DFT-r2SCAN predicts that Mn2La2O3Se2 (I4/mmm) has a mean atoms-in-molecules (AIM) charge on La of 2.06 e, a mean atoms-in-molecules (AIM) charge on Mn of 1.27 e, a mean atoms-in-molecules (AIM) charge on O of -1.36 e and a mean atoms-in-molecules (AIM) charge on Se of -1.28 e.
r2SCAN+rVV10 predicts that Ba6P2N (P21/c) has a mean atoms-in-molecules (AIM) charge on Ba of 0.97 e, a mean atoms-in-molecules (AIM) charge on P of -1.94 e and a mean atoms-in-molecules (AIM) charge on N of -1.81 e.
r2SCAN+rVV10 gives IrF4 (Cmce) a mean atoms-in-molecules (AIM) charge on Ir of 2.17 e and a mean atoms-in-molecules (AIM) charge on F of -0.54 e.
DFT-r2SCAN predicts that FeCoSi (iron cobalt silicide) (P-62m) has a mean atoms-in-molecules (AIM) charge on Fe of 0.39 e, a mean atoms-in-molecules (AIM) charge on Co of -0.51 e and a mean atoms-in-molecules (AIM) charge on Si of 0.12 e.
r2SCAN+U predicts that LiFeAsO5H (P-1) has a mean atoms-in-molecules (AIM) charge on Li of 0.91 e, a mean atoms-in-molecules (AIM) charge on Fe of 2.02 e, a mean atoms-in-molecules (AIM) charge on H of 0.60 e, a mean atoms-in-molecules (AIM) charge on As of 2.85 e and a mean atoms-in-molecules (AIM) charge on O of -1.28 e.
r2SCAN+rVV10 gives TlIn2AcBr6 (R3) a mean atoms-in-molecules (AIM) charge on Tl of 0.69 e, a mean atoms-in-molecules (AIM) charge on In of 0.73 e, a mean atoms-in-molecules (AIM) charge on Ac of 2.16 e and a mean atoms-in-molecules (AIM) charge on Br of -0.72 e.
r2SCAN+rVV10 predicts that Pr2Bi (I4/mmm) has a mean atoms-in-molecules (AIM) charge on Pr of 0.90 e and a mean atoms-in-molecules (AIM) charge on Bi of -1.80 e.
DFT-r2SCAN gives ZrTaNb intermetallic (Imma) a mean atoms-in-molecules (AIM) charge on Zr of 1.20 e, a mean atoms-in-molecules (AIM) charge on Ta of -0.73 e and a mean atoms-in-molecules (AIM) charge on Nb of -0.47 e.
DFT-r2SCAN predicts that UCoB4 (uranium cobalt boride) (Pbam) has a mean atoms-in-molecules (AIM) charge on U of 1.71 e, a mean atoms-in-molecules (AIM) charge on Co of 0.34 e and a mean atoms-in-molecules (AIM) charge on B of -0.51 e.
DFT-r2SCAN predicts that Ce3Pb5Sn2 (Cmmm) has a mean atoms-in-molecules (AIM) charge on Ce of 1.33 e, a mean atoms-in-molecules (AIM) charge on Pb of -0.45 e and a mean atoms-in-molecules (AIM) charge on Sn of -0.86 e.
DFT-r2SCAN gives TiV4Mo (F-43m) a mean atoms-in-molecules (AIM) charge on Ti of 1.26 e, a mean atoms-in-molecules (AIM) charge on V of -0.12 e and a mean atoms-in-molecules (AIM) charge on Mo of -0.78 e.
DFT-r2SCAN gives Co4SbAs3 (Pm) a mean atoms-in-molecules (AIM) charge on Co of 0.10 e, a mean atoms-in-molecules (AIM) charge on Sb of 0.30 e and a mean atoms-in-molecules (AIM) charge on As of -0.23 e.
DFT-r2SCAN predicts that Sc2RuPdC (scandium ruthenium palladium carbide) (P4/mmm) has a mean atoms-in-molecules (AIM) charge on Sc of 1.67 e, a mean atoms-in-molecules (AIM) charge on Ru of -0.31 e, a mean atoms-in-molecules (AIM) charge on Pd of -1.39 e and a mean atoms-in-molecules (AIM) charge on C of -1.63 e.
DFT-r2SCAN predicts that LaCu2GaSi (lanthanum copper gallium silicide) (I4mm) has a mean atoms-in-molecules (AIM) charge on La of 1.52 e, a mean atoms-in-molecules (AIM) charge on Cu of -0.35 e, a mean atoms-in-molecules (AIM) charge on Ga of -0.29 e and a mean atoms-in-molecules (AIM) charge on Si of -0.52 e.
r2SCAN+rVV10 gives K2Au2PaTe4 (C2/m) a mean atoms-in-molecules (AIM) charge on K of 0.81 e, a mean atoms-in-molecules (AIM) charge on Au of -0.52 e, a mean atoms-in-molecules (AIM) charge on Pa of 1.91 e and a mean atoms-in-molecules (AIM) charge on Te of -0.62 e.
r2SCAN+rVV10 gives C15H10Br4N2 (P-1) a mean atoms-in-molecules (AIM) charge on C of 0.02 e, a mean atoms-in-molecules (AIM) charge on H of 0.05 e, a mean atoms-in-molecules (AIM) charge on N of -0.28 e and a mean atoms-in-molecules (AIM) charge on Br of -0.07 e.
DFT-r2SCAN gives Rh2NbIn (Fm-3m) a mean atoms-in-molecules (AIM) charge on Rh of -0.91 e, a mean atoms-in-molecules (AIM) charge on Nb of 1.35 e and a mean atoms-in-molecules (AIM) charge on In of 0.47 e.
DFT-r2SCAN gives HfTiCu2Si4 (hafnium titanium copper silicide) (P4mm) a mean atoms-in-molecules (AIM) charge on Hf of 1.51 e, a mean atoms-in-molecules (AIM) charge on Ti of 1.32 e, a mean atoms-in-molecules (AIM) charge on Cu of -0.27 e and a mean atoms-in-molecules (AIM) charge on Si of -0.57 e.
r2SCAN+U gives Zn3Co2Fe12O24 (zinc cobalt iron oxide) (Imm2) a mean atoms-in-molecules (AIM) charge on Zn of 1.36 e, a mean atoms-in-molecules (AIM) charge on Co of 1.62 e, a mean atoms-in-molecules (AIM) charge on Fe of 1.91 e and a mean atoms-in-molecules (AIM) charge on O of -1.26 e.
r2SCAN+rVV10 gives Rb2MgHf2Se6 (C2/m) a mean atoms-in-molecules (AIM) charge on Rb of 0.81 e, a mean atoms-in-molecules (AIM) charge on Mg of 1.69 e, a mean atoms-in-molecules (AIM) charge on Hf of 2.14 e and a mean atoms-in-molecules (AIM) charge on Se of -1.26 e.
r2SCAN+rVV10 gives Ba2GeAs2 (P21/c) a mean atoms-in-molecules (AIM) charge on Ba of 1.31 e, a mean atoms-in-molecules (AIM) charge on Ge of -0.08 e and a mean atoms-in-molecules (AIM) charge on As of -1.27 e.
DFT-r2SCAN gives Sr2NiPt3Sb4 (strontium nickel platinum antimonide) (P-4m2) a mean atoms-in-molecules (AIM) charge on Sr of 1.44 e, a mean atoms-in-molecules (AIM) charge on Ni of -0.18 e, a mean atoms-in-molecules (AIM) charge on Pt of -1.14 e and a mean atoms-in-molecules (AIM) charge on Sb of 0.18 e.
DFT-r2SCAN gives Sc2HfTiN4 (P2/m) a mean atoms-in-molecules (AIM) charge on Sc of 1.79 e, a mean atoms-in-molecules (AIM) charge on Hf of 2.21 e, a mean atoms-in-molecules (AIM) charge on Ti of 1.86 e and a mean atoms-in-molecules (AIM) charge on N of -1.91 e.
DFT-r2SCAN gives NiPdAl2 intermetallic (P4/mmm) a mean atoms-in-molecules (AIM) charge on Ni of -1.89 e, a mean atoms-in-molecules (AIM) charge on Pd of -1.73 e and a mean atoms-in-molecules (AIM) charge on Al of 1.81 e.
DFT-r2SCAN predicts that La2MnVS6 (lanthanum manganese vanadium sulfide) (P21/c) has a mean atoms-in-molecules (AIM) charge on La of 1.95 e, a mean atoms-in-molecules (AIM) charge on Mn of 1.33 e, a mean atoms-in-molecules (AIM) charge on V of 1.57 e and a mean atoms-in-molecules (AIM) charge on S of -1.13 e.
DFT-r2SCAN predicts that BaSrPd2In4 intermetallic (Amm2) has a mean atoms-in-molecules (AIM) charge on Ba of 1.19 e, a mean atoms-in-molecules (AIM) charge on Sr of 1.37 e, a mean atoms-in-molecules (AIM) charge on Pd of -1.03 e and a mean atoms-in-molecules (AIM) charge on In of -0.13 e.
r2SCAN+rVV10 predicts that Fr2CuCrS4 (Fddd) has a mean atoms-in-molecules (AIM) charge on Fr of 0.84 e, a mean atoms-in-molecules (AIM) charge on Cu of 0.55 e, a mean atoms-in-molecules (AIM) charge on Cr of 1.34 e and a mean atoms-in-molecules (AIM) charge on S of -0.89 e.
DFT-r2SCAN predicts that YPtCuAl2 (I4mm) has a mean atoms-in-molecules (AIM) charge on Y of 1.80 e, a mean atoms-in-molecules (AIM) charge on Pt of -3.02 e, a mean atoms-in-molecules (AIM) charge on Cu of -1.95 e and a mean atoms-in-molecules (AIM) charge on Al of 1.59 e.
DFT-r2SCAN gives Cu2BiPrO2Se2 (P4mm) a mean atoms-in-molecules (AIM) charge on Pr of 2.09 e, a mean atoms-in-molecules (AIM) charge on Bi of 1.81 e, a mean atoms-in-molecules (AIM) charge on Cu of 0.36 e, a mean atoms-in-molecules (AIM) charge on O of -1.31 e and a mean atoms-in-molecules (AIM) charge on Se of -1.00 e.
DFT-r2SCAN predicts that K3Ag2MgF9 (P4/mmm) has a mean atoms-in-molecules (AIM) charge on K of 0.91 e, a mean atoms-in-molecules (AIM) charge on Ag of 1.23 e, a mean atoms-in-molecules (AIM) charge on Mg of 1.80 e and a mean atoms-in-molecules (AIM) charge on F of -0.78 e.
DFT-r2SCAN predicts that monoclinic nickel diphosphide has a mean atoms-in-molecules (AIM) charge on Ni of 0.19 e and a mean atoms-in-molecules (AIM) charge on P of -0.09 e.
DFT-r2SCAN gives La3Pd3Ge (lanthanum palladium germanide) (Imm2) a mean atoms-in-molecules (AIM) charge on La of 1.45 e, a mean atoms-in-molecules (AIM) charge on Pd of -1.17 e and a mean atoms-in-molecules (AIM) charge on Ge of -0.82 e.